{"compound": "silicon-rich hydrogenated amorphous silicon nitride (SiN:H) with 13% H (modelled as Si52N56H16)", "system": "reaction Si-H + HF → Si-F + H2 of one molecule with one Si-H bond, at one 1.49 Å bond picked for a low transition state, with the attacked Si bonded to 1 H, 2 N and 1 Si, and the leaving H to 1 Si", "method": "rev-vdW-DF2 on r2SCAN+rVV10 geometries", "remark": "barely checked against measurements; the glass is a bond-switching model; probably about 0.2 eV too low, to judge by coupled cluster on molecules", "saddle-point energy (isolated molecule + pristine glass taken as zero) [eV]": 0.54, "reaction barrier measured from the molecule's most stable state beside the bond [eV]": 1.08}
{"compound": "Ru(butadiene)(ethylbenzene)/O₃ thermal ALD process for Ru on Ru(101̄5)", "system": "doses: 10 Pa for 2 s then 100 Pa for 10 s, with 5 s purges, PhEt: ethylbenzene", "method": "a mean-field microkinetic model on RPBE//rev-vdW-DF2 (worse than guessing on published processes)", "remark": "this model missed its lab check; every site acts as a step edge in the model; the precursor already loosens a ligand as it lands; the model has no sink for the precursor's carbon, so any that stays limits growth; saturation is unsure, as dense layers rebuild the surface; etching; that may be false, as this functional puts deposition too far uphill; etching may be this functional's error", "net Ru deposition per ALD cycle at 200 °C [atoms/nm²]": -0.38}
{"compound": "4H-CSi", "system": "Mg interstitial, 4H polytype, charge +2, no free-carrier scattering, 1e20 defects/cm³, averaged over directions", "method": "r2SCAN + T-matrix and Boltzmann transport", "remark": "this method missed its lab check on dopants that give free carriers; the defect's scattering is probably a little low", "lattice thermal conductivity κ_L at 200 K [W m-1 K-1]": 519, "lattice thermal conductivity κ_L at 400 K [W m-1 K-1]": 184, "lattice thermal conductivity κ_L at 600 K [W m-1 K-1]": 116}
{"compound": "amorphous indium gallium zinc oxide with an atomic ratio of In:Ga:Zn = 10:1:1", "system": "O atom (bonded to 2 In, 1 Ga and 1 Zn at 1.83 to 2.22 Å), defect-free, quenched sample 2", "method": "HSE06 on r2SCAN geometries", "remark": "such values missed their lab check; a learned potential made the glass; the sign means little, as η is near 1", "¹⁷O quadrupole coupling C_Q (eQV_zz/h) [MHz]": 2.22}
{"compound": "gas-phase ion-pair formation e⁻ + YCl2(OMe) → YCl(OMe)⁺ + Cl⁻ + e⁻", "method": "CCSD(T)//ωB97X-D3(BJ)", "remark": "not checked against measurements", "reaction threshold energy from thermochemistry at 0 K [eV]": 7.79}
{"compound": "Mg-for-Al and O-for-N co-substitution pair at the (213̄0) 180° domain wall of wurtzite-structure AlN", "system": "an IDB* with a kink every 2½ cells, whose step moves those kinks, charge 0, defect at (0.333, 0.667, 0) and (-0.333, 0.333, 0) of the non-polar parent's cell, one defect per 82 Å² of wall", "method": "r2SCAN+rVV10", "remark": "not checked against measurements", "defect–domain-wall binding energy (positive = attractive) [eV]": 0.167, "absolute value of the defect energy difference between the two domains [eV]": 0.000}
{"compound": "the reaction Al(CH3CH(CH2)CH3)2* + TiI4* → Al(CH3CH(CH2)CH3)2I* + TiI3* on Al-terminated γ-TiAl(110)", "method": "r2SCAN+rVV10//rev-vdW-DF2", "remark": "this method puts whole depositions too far uphill; the energy of spin polarization is rev-vdW-DF2's; an adsorbed state has a lower form, perhaps behind a barrier; the slab's lower magnetic state isn't used", "energy change of the surface reaction, each species adsorbed on its own [eV]": -1.57}
{"compound": "wurtzite-type AlN with gallium substituted on 4.17% and yttrium on 4.17% of the cation sites", "system": "stress-free, one quasi-random Al44Ga2Y2N48 cell", "method": "PBEsol", "remark": "not checked against measurements", "cell length a [Å]": 3.145, "cell parameter c [Å]": 5.019}
{"compound": "O_i near the a-HfO₂/a-InGaZnO₄ interface", "system": "1.8 Å into the amorphous HfO2 from interface 1, bonded to 3 Hf at charge +2, bonded to 1 Ga + 2 Hf + 1 In at charge -2", "method": "TASK", "remark": "one site in one model; the defect moves or rebonds away from this site; its depth differs with its charge; the same calculation in HSE06 missed its lab check", "effective U for charge state -1 [eV]": -1.67}
{"compound": "a-SiO₂ with a surface OH coverage of 4.1 per nm²", "system": "reaction O-H* + Ru(EtCp)(dmpd) → O-Ru(EtCp)* + Hdmpd (Ru(EtCp)(dmpd) = (2,4-dimethylpentadienyl)(ethylcyclopentadienyl)ruthenium) at a full inhibitor layer of butylphosphonic acid (bound by BuPO3H2 + OH* → PC4H10O3* + H2O; 3.4 per nm²), 1.45 nm² cell", "method": "HSE06-D3(BJ)//r2SCAN+rVV10", "remark": "not checked against measurements; from a constrained structure, not a true saddle; one patch of a glass that a learned potential made; the slab has a lower form", "saddle-point energy relative to the isolated reactants [eV]": 3.12, "activation barrier from the adsorbed state [eV]": 3.98, "E_TS(inhibited) − E_TS(uninhibited), each at its best site [eV]": 3.68}
{"compound": "H at the Σ13 (431)[-111] symmetric tilt grain boundary in bcc Mo", "system": "one solute atom per 1.01 nm²", "method": "RPBE", "remark": "only its sign in r2SCAN was checked against measurements", "Rice-Wang ΔW_sep per solute, no solute migration to a better surface site after cleavage (< 0 embrittling) [eV]": -0.63}
{"compound": "PF3 adsorbed on Ir(111) precovered with 2.9 PF3 per nm²", "system": "1.03 nm² cell", "method": "rev-vdW-DF2", "net adsorbate charge (Bader partitioning of the electron density) [e]": 0.15, "adsorbate-induced work function change [eV]": -0.06, "ω_max of the adsorbate (harmonic) [cm⁻¹]": 839}
{"compound": "Si on Ti's site in a stack of monoclinic HfO2(010) between TiN(001) electrodes", "system": "in the electrode's outer plane at interface 1, at a site bonded to 5 N + 1 O, 9.4×10¹³ per cm²", "method": "r2SCAN", "remark": "one site in one model; not checked against measurements", "energy of formation with respect to silicon and hexagonal close-packed titanium, evaluated at the electrode Fermi level [eV]": 3.63}
{"compound": "interstitial H in amorphous In-Ga-Zn oxide (In:Ga:Zn = 1:1:2)", "system": "162-atom sample no. 3, Fermi level at the conduction band minimum, against ½H2", "method": "r2SCAN", "remark": "a learned potential made the glass; not checked against measurements; includes a lasting rearrangement of the glass", "ΔE_f of OH adjacent to two trapped electrons at its lowest-energy site (q = -1) [eV]": 0.81}
{"compound": "As₂Se₃", "space_group": "C2/m, No. 12", "system": "P substitutional on Se, on the 4i site with 3 As neighbours at a mean 2.64 Å", "method": "r2SCAN+rVV10 with HSE06 band edges", "remark": "this method missed its lab check", "most positive stable charge [e]": 1, "lowest stable net charge [e]": -1}
{"compound": "aqueous cleavage of the Si-O bond of SiF3-OSi(OH)3 (a cluster model of SiO2) by water (helped by NH4⁺)", "system": "3 further explicit waters, etchant at 1 mol/L, associative path", "method": "ωB97M-V/SMD//B3LYP-D4", "remark": "this method missed its lab check", "G(INT3, adduct) − G(separated reactants) at 25 °C [kJ mol⁻¹]": 30.6, "G_rel of the 4th TS (Si–O bond-breaking step, 25 °C, separated reactants as reference) [kJ mol⁻¹]": 39.5, "product-complex free energy at 25 °C, referenced to the free reactants [kJ mol⁻¹]": 31.4}